| formula | system | functional | remark | adiabatic electron affinity (the anion is in loosely held pieces) [eV] |
|---|---|---|---|---|
| gaseous Fe(C2Me2)(CO)4 | name: (2-butyne)tetracarbonyliron | B2GP-PLYP-D3(BJ)//ωB97X-D3(BJ) | not checked against measurements; the double hybrid and the other functionals disagree; spin-contaminated | -0.30 |